Relaxed structures from a DFT study of the reaction Al(C2H5)3* → Al(C2H5)2* + C2H5* on Al-terminated γ-TiAl(110) precovered with 17.5 F per nm²

They can include metastable forms and reference structures, such as a clean host or a free molecule. Learned potentials proposed many of the starting structures, and made any amorphous part.

A slab (Al48F24Ti36), relaxed in rev-vdW-DF2 with the first 48 atoms held:
108
Lattice="12.1905 0 0 -4.0635 11.2331 0 0 0 27.5" pbc="T T F"
Al 0 1.404 6
Al 4.064 1.404 6
Al 8.127 1.404 6
Al 0 4.212 6
Al 4.064 4.212 6
Al 8.127 4.212 6
Al 0 7.021 6
Al 4.064 7.021 6
Al 8.127 7.021 6
Al 0 9.829 6
Al 4.064 9.829 6
Al 8.127 9.829 6
Ti 2.032 0 7.404
Ti 6.095 0 7.404
Ti 10.159 0 7.404
Ti 2.032 2.808 7.404
Ti 6.095 2.808 7.404
Ti 10.159 2.808 7.404
Ti -2.032 5.617 7.404
Ti 2.032 5.617 7.404
Ti 6.095 5.617 7.404
Ti -2.032 8.425 7.404
Ti 2.032 8.425 7.404
Ti 6.095 8.425 7.404
Al 0 1.404 8.808
Al 4.064 1.404 8.808
Al 8.127 1.404 8.808
Al 0 4.212 8.808
Al 4.064 4.212 8.808
Al 8.127 4.212 8.808
Al 0 7.021 8.808
Al 4.064 7.021 8.808
Al 8.127 7.021 8.808
Al 0 9.829 8.808
Al 4.064 9.829 8.808
Al 8.127 9.829 8.808
Ti 2.032 0 10.212
Ti 6.095 0 10.212
Ti 10.159 0 10.212
Ti 2.032 2.808 10.212
Ti 6.095 2.808 10.212
Ti 10.159 2.808 10.212
Ti -2.032 5.617 10.212
Ti 2.032 5.617 10.212
Ti 6.095 5.617 10.212
Ti -2.032 8.425 10.212
Ti 2.032 8.425 10.212
Ti 6.095 8.425 10.212
Al 0.005 1.4 11.602
Al 4.059 1.367 11.637
Al 8.175 1.434 11.626
Al 4.059 4.218 11.602
Al 8.079 4.182 11.626
Al 0.004 4.25 11.638
Al 4.104 7.022 11.585
Al 8.092 7.005 11.607
Al 4.098 9.845 11.607
Al 8.086 9.828 11.585
Al -0.004 7.034 11.681
Al 0.004 9.816 11.681
Ti 2.032 2.809 12.841
Ti 6.177 0.008 12.916
Ti 10.076 5.609 12.917
Ti 2.13 5.651 12.923
Ti -2.185 8.446 12.943
Ti 2.184 8.406 12.943
Ti -2.132 11.198 12.923
Ti 6.095 8.425 13.041
Ti 5.883 2.845 13.074
Ti 10.37 2.773 13.074
Ti 6.09 5.623 13.058
Ti 6.101 11.228 13.057
F 6.871 1.316 14.432
F 9.382 4.301 14.434
Al -0.122 7.017 14.414
Al 0.121 9.833 14.413
F 2.203 1.426 14.523
F 1.858 4.191 14.523
F -1.96 7.013 14.589
F 2.613 7.011 14.577
F -2.615 9.84 14.578
F 1.959 9.838 14.589
Al 4.029 1.572 14.68
Al 0.033 4.046 14.681
Al 8.668 1.306 15.097
Al 7.585 4.312 15.099
Al 4.447 6.965 15.107
Al 7.742 9.886 15.107
Al 11.418 1.566 15.285
Al 4.835 4.052 15.285
Al 7.217 7.041 15.254
Al 4.972 9.808 15.252
F 0.007 5.642 15.632
F 0 8.425 15.613
F -0.008 11.208 15.631
F 8.126 2.808 15.928
F 0.166 0.183 15.994
F 3.895 5.434 15.994
F 8.228 8.345 16.008
F 3.96 8.506 16.008
F 3.866 2.708 16.135
F 0.197 2.909 16.136
F 8.169 5.728 16.099
F 4.021 11.123 16.096
F 5.866 6.993 16.436
F 6.322 9.858 16.435
F 10.081 1.474 16.453
F 6.171 4.143 16.454
